{"formula": "Ta2Nb2CN3", "sg": "Cm", "case": "-3% uniaxial strain along [100]", "xc": "LAK", "average DOS within approximately ±0.2 eV of the Fermi level [states/eV per atom]": 0.304}
{"formula": "hexagonal N₃Ta₂W", "sg": "P6̄", "case": "at the lattice parameters of Ta₂NbN₃", "xc": "DFT (r2SCAN)", "average DOS within approximately ±0.2 eV of the Fermi level [states/eV per atom]": 0.372}
{"formula": "trigonal F₆Li₂Nb", "sg": "P3̄1m", "xc": "DFT-PBEsol", "average DOS within approximately ±0.2 eV of the Fermi level [states/eV per atom]": 1.499, "Voigt–Reuss–Hill shear modulus [GPa]": 33.62, "Hill-averaged Young's modulus [GPa]": 85.00, "elastic stiffness constant C11 [GPa]": 94.55, "elastic stiffness constant C12 [GPa]": 34.11, "elastic stiffness constant C13 [GPa]": 44.44}
{"formula": "hexagonal Ag₃Ga", "sg": "P6₃/mmc", "xc": "DFT (r2SCAN)", "average DOS within approximately ±0.2 eV of the Fermi level [states/eV per atom]": 0.282}
{"formula": "cubic Fe₄SiTi₃", "sg": "Im3̄m", "case": "P = 15 GPa", "xc": "DFT (r2SCAN)", "average DOS within approximately ±0.2 eV of the Fermi level [states/eV per atom]": 0.105}
{"formula": "monoclinic C₃Si₇", "sg": "Cm", "case": "under biaxial strain of +0.8% in the (001) plane", "xc": "DFT-PBEsol", "average DOS within approximately ±0.2 eV of the Fermi level [states/eV per atom]": 0.142, "strain energy E_s [meV per atom]": 1.341, "mean biaxial stress (tension positive) [GPa]": 2.032}
{"formula": "hexagonal In₅NiY₃", "sg": "P6̄2m", "xc": "hybrid DFT (HSE06)", "average DOS within approximately ±0.2 eV of the Fermi level [states/eV per atom]": 0.247, "Voigt–Reuss–Hill shear modulus [GPa]": 50.95, "Hill-averaged Young's modulus [GPa]": 124.3, "elastic stiffness constant C11 [GPa]": 132.6, "elastic stiffness constant C12 [GPa]": 43.94, "elastic stiffness constant C13 [GPa]": 47.96}
{"formula": "orthorhombic CuGe₂SeTe₂", "sg": "Imm2", "xc": "DFT-PBEsol", "remark": "doubtful: it relaxed to a cell whose proportions differ from the given one's by over 8%", "average DOS within approximately ±0.2 eV of the Fermi level [states/eV per atom]": 0.463}